* MgTiAuAg (F-43m): HSE DOS within ~0.4 eV of EF 0.465 states/eV per atom
* CaMg4Au2 (#136), Na incorporated on the Ca sublattice, 1 of 4 replaced: GGA-PBEsol DOS within ~0.4 eV of EF 0.388 states/eV per atom
* Ba2IrO4 (I4/mmm), Al substituting for Ir, 1 in 5: GGA-PBEsol DOS within ~0.4 eV of EF 0.415 states/eV per atom
* FePd2Au (#123), Ru incorporated on the Fe sublattice, 1 of 8 replaced: r²SCAN DOS within ~0.4 eV of EF 0.610 states/eV per atom, spin polarization near the Fermi level -43.04 %, net spin magnetisation per cell 28.42 Bohr magnetons, maximum atom-resolved spin moment 3.397 Bohr magnetons